Compound	Symmetry	Case	Theory	Surface energy per unit area [J m-2]
NiGe	P4/nmm	(001) surface, d_slab = 19.2 Å	GGA-PBEsol	1.4